Simulation summary

Calculations on a Zn atom (bonded to 4 O and 1 H; to 5 O without the defect; 1.90 Å from the defect) at an O vacancy holding one H (charge -1; as H on metal; the missing O was bonded to 3 In and 1 Zn; nearest metals In at 1.7 Å, Zn at 2.1 Å, In at 2.5 Å, In at 2.6 Å and In at 3.4 Å) in a-In–Ga–Zn–O with cation ratio In:Ga:Zn = 5:1:3 with LAK on r2SCAN geometries (remark: such values missed their lab check; a learned potential made the glass; it may ionize in a larger cell; metals trap two of the electrons, and in HSE06 such forms are almost never as stable as charge +1) yield a quadrupole coupling C_Q of ⁶⁷Zn of -23.2 MHz.
Calculations on an O atom (bonded to 2 Ga and 1 Zn; 2.81 Å from the defect) at interstitial H (charge -1; as H on metal; nearest metals Zn at 1.6 Å, Ga at 2.2 Å, Ga at 2.4 Å, Ga at 2.9 Å and Ga at 3.0 Å) in gallium zinc oxide (amorphous, 1 Ga per 1 Zn) with LAK on r2SCAN geometries (remark: such values missed their lab check; a learned potential made the glass; usually not the lowest form at this charge) yield a quadrupole coupling C_Q of ¹⁷O of 4.69 MHz.
Calculations on H adatom on CsCl-type OsAl(110), one per surface cell (slab supercell with a 102 Å² surface area per side) with r²SCAN (remark: not checked against measurements; the bare face reconstructs in this cell) yield a fraction of reflected electrons that keep their in-plane wavevector of 0.68 and a fraction of electrons reflected into another band of 0.38.
Calculations on intermetallic CuAuSn (space group I4/mmm) with RPBE (remark: not checked against measurements) yield a Fermi surface area summed over both spins of 27.8 Å⁻², a mean Fermi velocity of 10.9 ×10⁵ m/s and a density of states at the Fermi level of 0.324 states/(eV atom).
With HSE06 on r2SCAN geometries, we obtain for an O atom (bonded to 2 In and 1 Ga at 1.79 to 2.13 Å) in amorphous In-Ga oxide (In:Ga = 1:5) (defect-free, quenched sample 2) (remark: such values missed their lab check; a learned potential made the glass) a quadrupole coupling C_Q of ¹⁷O of 5.13 MHz.
Calculations on the reaction HfCpCl3 → Hf(C5H5)Cl2* + Cl* (opening one of the surface's Si-Si bonds; HfCpCl3 = trichloro(cyclopentadienyl)hafnium) on Si(100)-(2×1):H with one H per dimer atom (in-plane cell area 1.18 nm²) with r2SCAN+rVV10 (remark: this method missed its lab check on barriers) yield an activation barrier (from the adsorbed state) of 1.75 eV and a transition-state energy (relative to the separated reactants) of 1.28 eV.
With RPBE on rescaled r2SCAN geometries, we obtain for cleavage along the (311) plane of Al (space group Fm-3m) (bulk interplanar distance at the cut d = 1.20 Å) (remark: not checked against measurements) a relaxed work of separation (both faces together, in the 1×1 cell) of 1.797 J/m², a rigid work of separation (both faces together, unrelaxed) of 1.842 J/m² and a peak traction (in rigid separation, estimated at r2SCAN's peak opening) of 11.5 GPa.
With HISS, we obtain for Ca on Hf's site in monoclinic HfO2 (space group P21/c) (net spin 0 μB at charge 0 and 1 μB at charge -1, in a metastable form at charge -1) (remark: one charge is never the lowest (negative U); one vibration describes it poorly; such values missed their lab check) an effective phonon energy (charge 0, along the 0/-1 configuration coordinate) of 88 meV, a Huang Rhys factor (charge -1, from the geometry of charge 0) of 100 and an effective phonon energy (charge -1, along the 0/-1 configuration coordinate) of 43 meV.